GGA-PBEsol gives the (0 0 1) surface of HfZrO4 in P21, #4 (10.4 Å thick layer) an ionization energy of 4.6 eV.
GGA-PBE gives the (100) surface of LiCu2P2 in I4/mmm (7.8 Å film) a density of states within about 0.2 eV of the Fermi level of 0.352 states/eV per atom.